Simulation summary

the gas-phase ion-pair formation e⁻ + triazole → C2H2N3⁺ (SMILES C1=NC=N[N]1) + H⁻ + e⁻ (parent molecule: 1,2,4-triazole) was studied in r²SCAN-D4//ωB97X-D3(BJ) (remark: not checked against measurements; a ground state's spin is unsure), where its minimum energy thermochemically required for the reaction at 0 K equals 13.90 eV.
the gas-phase dissociative ionization e⁻ + MoCpF2 → MoCpF + F⁺ + 2 e⁻ was studied in r²SCAN-D4//ωB97X-D3(BJ) (remark: not checked against measurements; a ground state's spin is unsure), where its minimum energy thermochemically required for the reaction at 0 K equals 22.47 eV.
Within PBE0-D3(BJ)//ωB97X-D3(BJ), the gas-phase ion-pair formation e⁻ + InCl(OtBu) → In(OtBu)⁺ + Cl⁻ + e⁻ (remark: not checked against measurements) is found to have a minimum energy thermochemically required for the reaction at 0 K of 6.62 eV.
the gas-phase dissociative ionization e⁻ + SiMe3(NEtMe) → SiMe3⁺ + NEtMe + 2 e⁻ was studied in ωB97M-V//ωB97X-D3(BJ) (remark: not checked against measurements), where its minimum energy thermochemically required for the reaction at 0 K equals 10.15 eV.